Computed values

formula; symmetry; functional; remark; formation energy per atom [eV/atom]; experiment
LiGaSe2; P-4m2; HSE; -; -1.02; -
Zr6AlGa2N3; C2/m; r2SCAN+rVV10; -; -1.25; -
Ga4AlP4Sb; Imm2; LDA; doubtful: it includes the strain energy of another functional's geometry; -0.36; -
SrCa4CdS6; C2/m; GGA-PBEsol; -; -1.92; -
Hf3Rh2Pt; P4/mmm; PET-MAD-S 1.6 (machine-learned potential); -; -0.91; -
Sn2Au4SbBi; I4/mmm; r²SCAN; doubtful: it includes the strain energy of another functional's geometry; -0.04; -
ZrTiGe2Si2; C2; r²SCAN; -; -0.45; -
BaPdAlIn; R3m; HSE; -; -0.62; -
CuAgHgSiSeTe3; P1; GGA-PBEsol; -; -0.11; -
Cs2MgSiS4; I-42m; r²SCAN; -; -1.34; -
TaPt; P4/nmm; optB88-vdW; -; -0.65; -
Lu4Si3GeS4; I-42m; optB86b-vdW; doubtful: it includes the strain energy of another functional's geometry; -1.38; -
Ti4NiZn; P4/mmm; GGA-PBEsol; -; -0.25; -
BaCuIn3; Pm-3m; AM05; -; -0.15; -
Cd3PBr2Cl; Pm; GGA-PBEsol; -; -0.67; -
Ta2VC3; P4/mmm; r²SCAN; -; -0.66; -
MgHfCu4Zn2; P4/mmm; r²SCAN; -; -0.12; -
HfV3S3Se5; Pm; HSE06+D3(BJ); doubtful: it includes the strain energy of another functional's geometry; -1.09; -
MgAl2Se4; I-42m; r²SCAN; -; -1.15; -
ZrNbAlC; P63mc; LDA; -; -0.67; -
NiPt3Co4; C222; r²SCAN; -; -0.10; -
HfZrTiN3; P3m1; r²SCAN; -; -1.90; -
CaWO4; I41/amd; r²SCAN; -; -2.82; CaWO4 (scheelite, I41/a): formation enthalpy -1684 kJ/mol (298 K)
TaW2Mo; F-43m; PET-OMAD-S (machine-learned potential); -; -0.09; -
Cd5MgS6; C2/m; r²SCAN; -; -0.90; -
KB3S5; P1; GGA-PBEsol; -; -0.65; -
MgCaPt2Al2; P-3m1; GGA-PBEsol; -; -0.86; -
Sc2SnN; R-3m; r²SCAN; -; -1.41; -
In3Ga2AlSb6; C222; r2SCAN+D3(BJ)-ATM; -; -0.21; -
Ga4AsBi3; P-43m; GGA-PBEsol; -; 0.00; -
CaWSeO3; P1; GGA-PBEsol; -; -2.08; -
CdSn2Br6; C2/m; SCAN+rVV10; -; -1.04; -